When Ni7Pt (Fm-3m) is calculated with PBE, the lattice constant a is 7.183 Å.
We ran optB88-vdW on a (100)-oriented surface of Ga$_{2}$AlSb$_{3}$ (Imm2) (8.7-Å-thick slab) (remark: doubtful: it includes the strain energy of another functional's geometry) and found that its surface energy is 0.62 J/m2.
We ran PBE+D3 on Al$_{2}$NP (R-3m) and found that its density of states within about 0.4 eV of the Fermi level is 0.191 states/eV per atom.
When a 2D slab of Bi$_{3}$Sb$_{3}$Se$_{8}$S is calculated with HSE06, the ionization potential is 6.02 eV.
When a neutral vacancy on the Ge sublattice (V$_{\mathrm{Ge}}$) (6-fold site) in gamma-germanium(IV) nitride (Fd-3m) (28-atom supercell, Ge-rich conditions) is calculated with PBE (remark: doubtful: the run may have ended in a false, metastable or unconverged electronic or spin state), the formation energy is 7.22 eV.
When In$_{4}$Ga$_{2}$Al$_{3}$Sb$_{3}$As$_{6}$ (Cm) is calculated with PET-OMAD-S (machine-learned potential), the bulk modulus is 53 GPa.
We ran vdW-DF2 on a neutral vacancy on the Au sublattice (V$_{\mathrm{Au}}$) in half-Heusler AuMnSn (supercell of 24 atoms) (remark: doubtful) and found that its net spin moment of the cell is 32.15 μB.
When a (100)-oriented surface of ordered FeGe$_{0.5}$Si$_{0.5}$ (P2$_{1}$) (4.6-Å-thick slab) is calculated with PBE, the surface energy is 1.45 J/m2.
When a (010)-oriented surface of tantalum(V) oxide (Cmmm) (6.4-Å-thick slab) is calculated with PBEsol, the ionization potential is 5.63 eV.
When Cu substituting for Hg in HgCr2S4 (I41/amd) (1 in 4) is calculated with PBEsol (remark: doubtful), the density of states within about 0.4 eV of the Fermi level is 0.207 states/eV per atom and the spin polarisation near the Fermi level is 77.64 %.
We ran PBEsol on W substituting for Ta (W$_{\mathrm{Ta}}$) (site 2 of 2) in ordered Na$_{0.5}$Li$_{0.5}$TaO$_{3}$ (R3) (1 out of 8) and found that its lattice constant a is 5.353 Å, its lattice constant c is 13.68 Å, its mean distance from the doped site to its 6 nearest neighbours is 1.941 Å and its change in volume per atom is -0.018 %.
We ran PBEsol on the (100) surface of Ga2Al3P2As3 (Imm2) (7.9 Å film) and found that its ionization potential is 5.30 eV.
When a (001)-oriented surface of rocksalt hafnium mononitride (20.4-Å-thick slab) is calculated with PBE, the mean distance to the nearest neighbour is 2.230 Å, the distance between the film's outermost nuclei is 18.25 Å and the shortest distance between two atoms is 2.125 Å.
When a 2D slab of 3R-niobium disulphide (2-layer) is calculated with r²SCAN+D3(BJ), the mean distance to the nearest neighbour is 2.473 Å, the height between the outermost atoms is 9.185 Å and the mean spacing of the layers is 6.078 Å.
We ran HSE03 on a (110)-oriented surface of c-boron nitride (5.1-Å-thick slab) and found that its calculated band gap is 3.73 eV. Experimentally, bulk BN (cubic, F-43m) has a band gap of 6.0 eV (uncertainty 0.5 eV, X-ray emission spectra).
We ran PBEsol on Cd substituting for In in Sc3InN4 (P4/mmm) (1 in 4) and found that its substitution energy is 1.57 eV.
When a 2D slab of Hf$_{2}$ZrSe$_{6}$ (P-31m) (1-layer) is calculated with LDA, the calculated smallest direct gap is 1.193 eV.
We ran PBEsol on Sc substituting for Zr in BeZrB (P-6m2) (1 in 8) and found that its density of states within about 0.4 eV of the Fermi level is 0.458 states/eV per atom.
We ran HSE06 on a (11-20)-oriented surface of ordered Ga$_{0.5}$Al$_{0.5}$N (R3m) (7.8-Å-thick slab) and found that its calculated smallest direct gap is 3.145 eV.
We ran r²SCAN+rVV10 on a (110)-oriented surface of rocksalt caesium chloride (9.8-Å-thick slab) (remark: doubtful: it includes the strain energy of another functional's geometry) and found that its surface energy is 0.27 J/m2.
We ran r²SCAN+rVV10 on a (11-20)-oriented surface of IrNi$_{3}$ (R-3m) (7.8-Å-thick slab) and found that its density of states within about 0.2 eV of the Fermi level is 1.028 states/eV per atom, its spin polarisation near the Fermi level is -59.53 % and its largest spin moment on one atom is 1.017 μB.
When a (11-20)-oriented surface of NaCoOTe (R3m) (4.9-Å-thick slab) is calculated with r2SCAN (remark: doubtful: the cells may differ in a second way, such as a distortion that only some of them made, so their differences needn't come from the stated change), the ionization potential is 4.12 eV.
When the (100) surface of LaRh2B2C (I4/mmm) (3.9 Å film) is calculated with PET-MAD-S 1.6 (machine-learned potential), the surface energy is 1.92 J/m2.
We ran r2SCAN on the (11-20) surface of CdGa4As4S (R3m) (8.0 Å film) and found that its mean distance to the nearest neighbour is 2.409 Å, its distance between the film's outermost nuclei is 6.547 Å and its shortest distance between two atoms is 2.236 Å.